Computed values

Formula	Symmetry	Case	Method	Remark	Result
monoclinic ZnGaInO4	P2/m	tungsten on the gallium site, ordered cation arrangement, net magnetization 0 μB (q = +3), 1 μB (q = +2)	HSE06	such barriers missed their lab check, and real ones can be far lower	classical barrier for hole capture at charge state +2 (configuration-coordinate diagram) 0.36 eV
rutile SnO2	P42/mnm	Sc on Sn's site, charge -1, no free-carrier scattering, 1e20 defects/cm³, averaged over directions	PBEsol (partly with r2SCAN force constants) + T-matrix and Boltzmann transport	the same calculation in r2SCAN missed its lab check on dopants that give free carriers; the defect's scattering is probably a little low	reduction in lattice thermal conductivity at 300 K 10 %; increase in inverse thermal conductivity at 300 K 3.0 m K/kW
reaction RuF5(g) + 5/2 chd(g) → Ru(s) + 5/2 C6H6(g) + 5 HF(g)	-	chd: 1,3-cyclohexadiene	CCSD(T) with measured sublimation enthalpies	-	ΔH_rxn(298 K) -6.69 eV
monoclinic HfO2	-	cobalt on the hafnium site, charge 0, spin 5/2, about C1 symmetry, nucleus: O with 1 Co at 1.85 Å and 2 Hf at 2.09 to 2.16 Å, 1.85 Å from the atom with the most spin	DD-PBE0 on HSE06 geometries	a lower, rearranged state exists	¹⁷O isotropic hyperfine coupling constant -17.5 MHz; anisotropic ¹⁷O hyperfine coupling constant b (A∥ = a + 2b) 3.73 MHz; ¹⁷O CQ -1.85 MHz; integrated spin magnetization in the atom's Voronoi volume 0.323 electrons
α-cristobalite SiO2(101) with 4.9 single silanols per nm²	-	reaction O-SiH(NMe2)2* + NH2 → O-Si(NMe2)2* + NH3 (hydrogen abstraction by a radical; following O-H* + SiH(NMe2)3 → O-SiH(NMe2)2* + HNMe2; the grafted Si is bonded to one O of the surface), 1.63 nm² cell	r2SCAN+rVV10	-	calculated E_LUMO − E_HOMO of the thin slab before the step (surface states counted) 4.43 eV; calculated transition-state bandgap of the thin slab with surface states included 1.89 eV; calculated E_LUMO − E_HOMO of the thin slab after the step (surface states counted, any volatile product removed) 2.18 eV
anion dissociation (MgH(NH2)⁻ → Mg(NH2) + H⁻, gas phase)	-	-	ωB97M-V//ωB97X-D3(BJ)	not checked against measurements; the ion is at best metastable	E_diss at 0 K 2.33 eV
the aqueous reaction H2O + Zr(OH)3(NH2) → NH3 + Zr(OH)4	-	undissociated molecules at 1 mol/L in pure water, no explicit solvent	ωB97M-V/C-PCM//B3LYP-D4	checked against only a few measurements	ΔG_rxn at 25 °C -80.5 kJ mol⁻¹
layered hexagonal GaN doped with 16.7 cat% Gd, held flat	-	pinned to the wurtzite polymorph's (0001) surface mesh, biaxial in-plane strain of -2%, cation disorder from a single Ga40Gd8N48 SQS	LDA	not checked against measurements	relative energy (wurtzite film = 0) 531.9 meV per formula unit
fourth transition state in the aqueous cleavage of the Ge-O bond of Ge(OH)2F-OSiH3 (a cluster model of SiGe's oxide) by HF with H3O⁺	-	3 further explicit waters, etchant at 1 mol/L, its parts already together, associative path; at this point: 2 H transfers	B3LYP-D4/C-PCM	-	Ge-O bond distance (bond to the leaving group) 1.903 Å; magnitude of the unstable-mode frequency 533 cm^-1
H–Si(100)(2×1) with one Si–H bond per dimer atom	-	C atom (bonded to 2 H, and to 2 Si of the surface) of intact adsorbed CH2, adsorbate coverage of 0.85 per nm²	PBEsol ΔSCF on r2SCAN+rVV10 geometries	at best metastable, as a reacted form is lower; a bond of the surface opens	EB(C 1s) (adsorbate-free surface E_vac = 0, calibrated to one experimental line) 287.62 eV
Er-substituted m-phase HfO2 (P21/c) with an Er cation fraction of 6.25% and a compensating O-vacancy fraction of 1.56%	-	coherent with the (001) plane of the polar phase at +2% biaxial strain, in its own most stable orientation, one SQS supercell (Hf30Er2O63)	r2SCAN+rVV10	-	ρ 9.985 g/cm^3; effective polar phonon frequency 342 cm^-1
the aqueous reaction HCl + Y(OH)2(OHf(OH)3)(H2O) → HfCl(OH)3 + Y(OH)3(H2O)	-	undissociated molecules at 1 mol/L in pure water, no explicit solvent	PBE0-D3(BJ)/SMD//B3LYP-D4	checked against only a few measurements	ΔG_rxn at 25 °C -30.9 kJ mol⁻¹
gas-phase dissociative electron attachment e⁻ + ZrCpCl2 → ZrCpCl + Cl⁻	-	-	PBE0-D3(BJ)//ωB97X-D3(BJ)	not checked against measurements	thermochemical threshold at 0 K 1.54 eV
the reaction BC* → B* + C* on Si-terminated IrSi(011) (axes b < a < c)	-	-	harmonic transition-state theory on rev-vdW-DF2	this method missed its lab check on barriers	300 °C reverse rate constant per site at unit coverages, log10(k/s⁻¹) 8.0
4H-SiC	P63mc	Ru on C's site, 4H polytype, quasi-cubic (k) C site, neutral, 1e20 defects/cm³, averaged over directions	HSE06 (partly with r2SCAN force constants) + T-matrix and Boltzmann transport	the same calculation in r2SCAN missed its lab check; from a small supercell, whose images affect the defect strongly; rough, as it relaxed to another structure than r2SCAN's; that move may be an artifact of one k-point	LTC at 300 K with the defect modelled solely by its mass difference ΔM 176 W m⁻¹ K⁻¹; LTC at 300 K with the defect modelled solely by changes in interatomic force constants 235 W m⁻¹ K⁻¹
intermediate in the aqueous cleavage of the Si-C bond of SiF3-CH3 (a cluster model of a low-k organosilicate) by acid hydrolysis with H3O⁺	-	4 further explicit waters, etchant at 1 mol/L, associative path; at this point: adduct	B3LYP-D4/C-PCM	-	Si-C bond distance (bond to the leaving group) 1.860 Å; length of the new Si-O bond 1.701 Å; angle between the newly formed bond and the leaving-group bond 122 °